Ba2Ge2Te5 (Pna2_1, no. 33), Ba vacancy (V_Ba), at (0.18, 0.06, 0.48) on Wyckoff site 4a, growth optimized to form this defect
functional: r2SCAN+rVV10 with HSE06 band edges
remark: further charges may be stable
formation energy with Fermi level in mid gap: 1.08 eV